Simulation summary

orthorhombic InCl (space group Cmcm), neutral vacancy on the In sublattice (V_{In}), In-rich environment, 24 atoms per supercell
functional: PET-OMat-S (machine-learned potential)
E_f: 0.65 eV

In5NAs4 (space group Cm), neutral As vacancy (site 4 of 4), 30-atom cell, from the pure elements
functional: PET-OMat-S (machine-learned potential)
E_f: 1.77 eV

rhombohedral ordered In0.5Al1.5O3 (space group R3), neutral antisite Al on the In sublattice (Al_{In}), 40-atom supercell, referenced to the pure elements
functional: RPBE
remark: doubtful: it includes the strain energy of another functional's geometry
E_f: -3.90 eV

rhombohedral In2Ga2PAs3 (space group R3m), neutral H interstitial defect (H_{i}), 32-atom supercell, referenced to the pure elements
functional: GGA-PBEsol
E_f: 1.36 eV

rhombohedral RuCuAl4 (space group R-3m), neutral H interstitial defect (H_{i}), 24-atom supercell, referenced to the pure elements
functional: PET-MAD-S 1.6 (machine-learned potential)
E_f: 0.11 eV

hexagonal ordered In0.5Ga0.5Se (space group P-6m2), neutral F interstitial defect (F_{i}), 32-atom supercell, referenced to the pure elements
functional: SevenNet-l3i5+D3(BJ) (machine-learned potential)
E_f: -2.68 eV

Si3Ge2Sn (space group Imm2), neutral Si-on-Sn antisite, 30-atom cell, from the pure elements
functional: GGA-PBE
E_f: -0.28 eV

orthorhombic P2O5 (space group Fdd2), neutral vacancy on the O sublattice (V_{O}) (site 3 of 3), P-rich environment, 42 atoms per supercell
functional: MACE-MPA-0 (machine-learned potential)
E_f: 1.96 eV